Simulation summary

| Compound | Symmetry | Case | Theory | Remark | Result |
|---|---|---|---|---|---|
| reaction Ir(C2H4)(Cp)* → Ir(Cp)* + C2H4* on Ir(100) | - | - | harmonic transition-state theory on r²SCAN+rVV10//rev-vdW-DF2 | the same calculation in rev-vdW-DF2 missed its lab check on barriers; close to its periodic image, so may depend on the cell's size | log10 of the backward rate constant in s⁻¹ (300 °C, per site at unit coverages) 0.6 |
| diamond(111), with one H on each top C atom, after adsorbing 9.1 O per nm² | - | reaction H2O(g) → O(surface) + H2(g), periodic surface cell, 0.88 nm² in area | rev-vdW-DF2//r²SCAN+rVV10 | r2SCAN+rVV10 missed its lab check on metals | mean reaction energy (from zero up to this coverage) 0.60 eV |
| an intermediate of the gas-phase ligand exchange RhCl(CO)2 + GeH4 → RhH(CO)2 + GeH3Cl | - | singlet, whose only reacting bonds are the old Rh-Cl and the new Rh-H | r²SCAN-D4//ωB97X-D3(BJ) | not checked against measurements | enthalpy at 298 K relative to the separated reactants -75.3 kJ/mol |
| pristine Cu(111) | - | C atom (in C5H4; bonded to H and 2 C, and to Cu of the surface; one of 4 alike) of the adsorbed product of the step C5H5* → C5H4* + H* (earlier: Cp is adsorbed alone), coverage = 1.14/nm2 | r²SCAN ΔSCF on r²SCAN+rVV10 geometries | its lab check passed, but had no case like this; the product may have lower forms | core-level C 1s binding energy (from the Fermi level, calibrated to one measured line) 283.58 eV |
| beta-Ga2O3 | C2/m | vacancy–C complex (V_O–C_O), on O bonded to 3 Ga at 1.91 Å on average and O bonded to 4 Ga at 2.01 Å on average, magnetization 1 μB per cell at charge -1 and 0 μB per cell at charge -2, not the lowest-energy form at charge -2 | HSE06 + one-dimensional multiphonon theory | one charge is never the lowest (negative U); such values missed their lab check badly, and real capture can be far faster | direct multiphonon capture cross-section at 300 K (electron capture at charge -1) 4e-17 cm²; direct multiphonon capture cross-section at 150 K (electron capture at charge -1) 1.5e-18 cm²; direct multiphonon capture cross-section at 450 K (electron capture at charge -1) 1.8e-16 cm²; direct multiphonon capture coefficient at 300 K (electron capture at charge -1) 9.1e-10 cm³/s; activation energy of the capture cross-section near 300 K (electron capture at charge -1) 0.11 eV |
| amorphous Ga-Zn oxide (Ga:Zn = 1:1) | - | H atom (neighbours Zn at 1.67 Å (which has 3 O), Zn at 1.68 Å (3 O); nearest O at 2.52 and 2.65 Å) at an O vacancy holding one H (charge 0; as H on metal; the missing O was bonded to 1 Ga and 3 Zn; nearest metals Zn at 1.7 Å, Zn at 2.0 Å, Ga at 2.2 Å, Zn at 2.7 Å and Zn at 3.0 Å) | DFT (r2SCAN) | a learned potential made the glass; it may ionize in a larger cell; this form is never the stable one in HSE06 | net s spin on the atom (in its PAW sphere) 0.007 electrons |
| ordered Hf0.5Zr0.5O2 | Pc | Ga–F complex (Ga_Hf–F_O), polar orthorhombic phase, Hf and Zr in alternate (001) planes, charge -1, spin 1/2, on the O site with 2 Hf and 1 Zr at a mean 2.11 Å, about C1 symmetry, nucleus: Zr with 7 O at 2.01 to 2.30 Å, 3.45 Å from the atom with the most spin | PBEsol on HSE06 geometries | this charge is never the stable one; the isotropic part lacks core polarization | axial ⁹¹Zr hyperfine coupling b (A∥ = a + 2b) -1.00 MHz |
| SiF4(ads) on bare β-phase Si3N4(0001) | - | molecular adsorption, coverage 0.67 nm⁻² | RPBE-D3//r²SCAN+rVV10 | not checked against measurements; partly dissociated, with a bond stretched by over 18%; the surface is metastable, as it has a lower form; at best metastable, as a reacted form is lower in r2SCAN+rVV10 | adsorption energy (negative if bound) -0.39 eV |
| α-cristobalite SiO2(101) with 4.9 single silanols per nm² | - | band of the antisymmetric C-H stretch of CH3 bonded to Al (2 modes per cell) at the reacting site after the step O-SiMe3* + AlMe2(OiPr) → O-AlMe(OiPr)* + SiMe4 (earlier: SiMe3(NMe2) binds at O-H and loses NMe2 as HNMe2), 1.6 nm² cell | DFT (PBEsol) | the product may have lower forms | mean length of the stretching bonds 1.105 Å |
| Mo | Im-3m | free-standing (111) slab, 1.18 nm thick,, slab of 13 atomic layers, ordered Cl adlayer (5.8 atoms/nm²) on the top surface | RPBE on rescaled r²SCAN geometries | this method missed its lab check on elements' work functions | work function (mean of the top and bottom faces) 4.12 eV |
| amorphous indium gallium oxide with an atomic In:Ga ratio of 2:1 | - | Ga atom (bonded to 5 O; 3.50 Å from the defect) at interstitial H (charge +1; as a hydroxyl; nearest metals In at 2.3 Å, In at 2.6 Å, In at 2.7 Å, In at 2.7 Å and Ga at 3.0 Å) | DFT (r2SCAN) | such values missed their lab check; a learned potential made the glass | quadrupole coupling C_Q of ⁷¹Ga 9.1 MHz; field-gradient asymmetry η 0.10 |
| one Ir atom filling a single Al vacancy in the top atomic layer of the Al-terminated (100) facet of NiAl | - | - | rev-vdW-DF2 | this method missed its lab check on pure metals; the clean slab may be magnetic | substitution energy (Ir taken from solid Ir, Al returned to solid Al) 0.07 eV |
| SiCl3N(C(CH3)(NCH(CH3)2))(CH(CH3)2) adsorbed on Ni/Si-terminated NiSi(010) (axes b < a < c) | - | - | detailed balance with unit sticking on rev-vdW-DF2 | this method missed its lab check on binding energies; a lower, chelated state may have been missed | log10 of the desorption rate constant in s⁻¹ (200 °C) 6.2; log10 of the desorption rate constant in s⁻¹ (300 °C) 8.6; log10 of the desorption rate constant in s⁻¹ (400 °C) 10.2 |
| pristine W(110) | - | ordered monolayer of the carboxylic acid C12H24O3 (R-COOH → RCOO* + ½ H2, R = 11-hydroxyundecyl), packing density 4.04 molecules/nm², 2 per supercell | rev-vdW-DF2 | not checked against measurements; a carboxylate has bent over, and binds through its carbon too | reaction energy per molecule (from the uncoated surface and the gas, negative if favourable) -3.11 eV; reaction energy per area (from the uncoated surface and the gas, negative if favourable) -12.6 eV/nm² |
| gas-phase oxygen transfer TaHCp2 + N2O → TaH(O)Cp2 + N2 | - | - | ωB97X-D3(BJ) | - | Ta-O distance (new bond in the first product) 1.74 Å; Ta-O Mayer bond order (new bond in the first product) 2.17; Hirshfeld charge on the Ta in the first product 0.49 e |
| monoclinic ZrO2 (P21/c) missing 1.56% of its O atoms, with the resulting vacancies uncompensated | - | sharing the in-plane lattice of the polar phase's (111) film at +2% biaxial strain, in the orientation where its own energy is lowest, Zr32O63 computational cell | r²SCAN+rVV10 | not checked against measurements | energy relative to the polar Pca21 film -11.7 meV per formula unit |